DFT results

ordered HgSe$_{0.5}$Te$_{0.5}$ [P3m1], using the Cd$_2$SeTe cell parameters by DFT (PBE) => average distance from each atom to its closest neighbor 2.739 Å, mean distance d$_{avg}$ of the 4 nearest atoms from the Hg site 2.782 Å
CdCu$_2$SiO$_4$ [P$\bar{3}$m1], using the Cu$_2$ZnSiO$_4$ cell parameters by DFT (PBE) => average distance from each atom to its closest neighbor 1.858 Å, mean distance d$_{avg}$ of the 6 nearest atoms from the Cd site 2.196 Å
Al$_2$InN$_3$ [Cmc2$_1$], +2% (001) biaxial strain, out-of-plane dimension fixed by r2SCAN meta-GGA => average distance from each atom to its closest neighbor 1.963 Å, minimum first-shell distance around N 1.915 Å, longest N bond length in the first coordination shell 1.924 Å
Ga$_5$VTi [Pmc2$_1$], +2% (010) biaxial strain, out-of-plane dimension fixed by r2SCAN meta-GGA => average distance from each atom to its closest neighbor 2.686 Å, minimum first-shell distance around V 2.666 Å, longest V bond length in the first coordination shell 2.800 Å
ordered Ga$_{0.375}$Al$_{0.625}$N [Cm], -1.5% (001) biaxial strain, out-of-plane dimension fixed by DFT (PBEsol) => average distance from each atom to its closest neighbor 1.882 Å, minimum first-shell distance around Al 1.869 Å, longest Al bond length in the first coordination shell 1.891 Å
CdBaSb$_2$ [I4/mmm], using the BaMnSb$_2$ cell parameters by DFT (PBE) => average distance from each atom to its closest neighbor 3.136 Å, mean distance d$_{avg}$ of the 4 nearest atoms from the Cd site 2.936 Å
ordered GaP$_{0.25}$As$_{0.75}$ [R3m], using the In$_4$PAs$_3$ cell parameters by r2SCAN meta-GGA => average distance from each atom to its closest neighbor 2.601 Å, mean distance d$_{avg}$ of the 4 nearest atoms from the Ga site 2.624 Å
SnSeTe, atomically thin sheet, using the MoSeTe cell parameters by DFT (PBEsol) => average distance from each atom to its closest neighbor 2.951 Å, height difference Δz between the highest and lowest atoms 5.002 Å, mean distance d$_{avg}$ of the 6 nearest atoms from the Sn site 3.057 Å
CoRuSi$_2$Sb$_2$ [R3m], +1% (0001) biaxial strain, out-of-plane dimension fixed by DFT (PBEsol) => average distance from each atom to its closest neighbor 2.539 Å, minimum first-shell distance around Co 2.507 Å, longest Co bond length in the first coordination shell 2.568 Å
Bi$_2$TiZn [P3m1], +2.4% (0001) biaxial strain, out-of-plane dimension fixed by DFT (PBE) => average distance from each atom to its closest neighbor 2.776 Å, minimum first-shell distance around Zn 2.785 Å, longest Zn bond length in the first coordination shell 3.032 Å
ordered Sn$_{0.5}$Ge$_{2.5}$N$_4$ [F$\bar{4}$3m], ε = +1.6% along [001], all other strain components zero by DFT (PBE) => average distance from each atom to its closest neighbor 1.994 Å, minimum first-shell distance around Sn 2.051 Å, longest Sn bond length in the first coordination shell 2.051 Å
Al$_3$Hf [Pm$\bar{3}$m], using the HfRh$_3$ cell parameters by r2SCAN meta-GGA => average distance from each atom to its closest neighbor 2.767 Å, mean distance d$_{avg}$ of the 12 nearest atoms from the Al site 2.767 Å
MoHfS$_4$ [P$\bar{6}$m2], -1.5% (0001) biaxial strain, out-of-plane dimension fixed by PBE+D3(BJ) => average distance from each atom to its closest neighbor 2.461 Å, minimum first-shell distance around S 2.427 Å, longest S bond length in the first coordination shell 2.494 Å
SnSb$_2$Te$_4$ [R$\bar{3}$m], +1.6% (0001) biaxial strain, out-of-plane dimension fixed by rev-vdW-DF2 => average distance from each atom to its closest neighbor 3.107 Å, minimum first-shell distance around Te 3.051 Å, longest Te bond length in the first coordination shell 3.228 Å
hcp Cd [P63/mmc], +2.25% uniaxial strain along [11-20], other dimensions held by DFT (PBEsol) => average distance from each atom to its closest neighbor 3.029 Å, minimum first-shell distance around Cd 3.029 Å, longest Cd bond length in the first coordination shell 3.191 Å
Zn$_3$Mn [P6$_3$/mmc], ε = +2% along [1$\bar{1}$00], all other strain components zero by DFT (PBEsol) => average distance from each atom to its closest neighbor 2.632 Å, minimum first-shell distance around Mn 2.628 Å, longest Mn bond length in the first coordination shell 2.726 Å
Rb$_2$TeCl$_3$Br$_3$ [R3m], ε = +4.5% along [11$\bar{2}$0], all other strain components zero by DFT (PBEsol) => average distance from each atom to its closest neighbor 2.845 Å, minimum first-shell distance around Cl 2.542 Å, longest Cl bond length in the first coordination shell 2.545 Å
Sn2SSe3 [P3m1], on the lattice of Mo2SSe3 by PBE+D3(BJ) => average distance from each atom to its closest neighbor 2.694 Å, mean distance d$_{avg}$ of the 6 nearest atoms from the Sn site 2.786 Å
C54 TiSi2 [Fddd], +2% uniaxial strain along [010], other dimensions held by DFT (PBEsol) => average distance from each atom to its closest neighbor 2.529 Å, minimum first-shell distance around Si 2.522 Å, longest Si bond length in the first coordination shell 2.811 Å
Mo$_2$WTaN$_2$ [P2$_1$/m], ε = +3% along [100], all other strain components zero by DFT (PBEsol) => average distance from each atom to its closest neighbor 2.150 Å, minimum first-shell distance around W 2.187 Å, longest W bond length in the first coordination shell 2.221 Å
ordered Mo$_{0.5}$W$_{0.5}$Te$_2$, atomically thin sheet by DFT (PBEsol) => average distance from each atom to its closest neighbor 2.702 Å, height difference Δz between the highest and lowest atoms 3.613 Å, cell parameter a 3.486 Å, unit cell dimension b 6.039 Å, mean distance d$_{avg}$ of the 6 nearest atoms from the Mo site 2.702 Å
CuMo [P$\bar{6}$m2], using the MoIr cell parameters by DFT-LDA => average distance from each atom to its closest neighbor 2.719 Å, mean distance d$_{avg}$ of the 12 nearest atoms from the Cu site 2.732 Å
cubic BaF$_2$ [Fm$\bar{3}$m], -3% (110) biaxial strain, out-of-plane dimension fixed by DFT (PBE) => average distance from each atom to its closest neighbor 2.652 Å, minimum first-shell distance around F 2.652 Å, longest F bond length in the first coordination shell 2.680 Å
β-HgS by DFT (PBEsol) => average distance from each atom to its closest neighbor 2.552 Å, cell parameter a 5.894 Å, mean distance d$_{avg}$ of the 4 nearest atoms from the S site 2.552 Å; vs experiment: a = 5.85 Å (zincblende, 300 K)
Sb$_2$WO$_6$ [Aea2], -3% (001) biaxial strain, out-of-plane dimension fixed by DFT-LDA => average distance from each atom to its closest neighbor 1.925 Å, minimum first-shell distance around W 1.794 Å, longest W bond length in the first coordination shell 2.003 Å
Li7NbO6 [R3], +3% biaxial strain in the (10-10) plane, other dimensions held by DFT (PBEsol) => average distance from each atom to its closest neighbor 1.951 Å, minimum first-shell distance around O 1.897 Å, longest O bond length in the first coordination shell 2.125 Å
cubic Ti$_2$C, +3% (001) biaxial strain, out-of-plane dimension fixed by r2SCAN meta-GGA => average distance from each atom to its closest neighbor 2.117 Å, minimum first-shell distance around C 2.117 Å, longest C bond length in the first coordination shell 2.139 Å
ZnCd$_2$Cl$_6$ [C2/m], +1.6% (010) biaxial strain, out-of-plane dimension fixed by PBE+D3(BJ) => average distance from each atom to its closest neighbor 2.562 Å, minimum first-shell distance around Cd 2.641 Å, longest Cd bond length in the first coordination shell 2.692 Å
ordered Ge$_{0.5}$Si$_{0.5}$O$_2$ [Ima2], using the SnSiO$_4$ cell parameters by r2SCAN meta-GGA => average distance from each atom to its closest neighbor 1.701 Å, mean distance d$_{avg}$ of the 4 nearest atoms from the Ge site 1.781 Å
ordered Ga$_{0.75}$Al$_{0.25}$As [I$\bar{4}$2m], +1.5% (100) biaxial strain, out-of-plane dimension fixed by r2SCAN meta-GGA => average distance from each atom to its closest neighbor 2.478 Å, minimum first-shell distance around As 2.477 Å, longest As bond length in the first coordination shell 2.481 Å
ordered Cd$_{0.5}$Mg$_{0.5}$S$_{0.5}$Se$_{0.5}$ [P3m1], ε = +1.5% along [1$\bar{1}$00], all other strain components zero by DFT (PBE) => average distance from each atom to its closest neighbor 2.545 Å, minimum first-shell distance around Cd 2.581 Å, longest Cd bond length in the first coordination shell 2.684 Å
ordered W$_{0.25}$Mo$_{0.75}$N [C2/m], sheared by +4.5% between the [100] and [010] axes by r2SCAN meta-GGA => average distance from each atom to its closest neighbor 2.133 Å, minimum first-shell distance around Mo 2.132 Å, longest Mo bond length in the first coordination shell 2.241 Å